* IrAsTe (P2_13): PBEsol median energy of the optical transitions 3.358 eV
* Sr3AsBi (Pmmn): r2SCAN-L hole mass (harmonic mean over directions) 0.881 m_e
* Rb2NiCl5 (I4mm), (100) facet, 14.1 Å thick film: r²SCAN largest spin moment on one atom 0.866 μB
* SnSiGe2C (Cm): BLYP (remark: doubtful: it includes the strain energy of another functional's geometry) energy of mixing from SnSi3C and SnGe3C in the Cm structure 43.35 meV/atom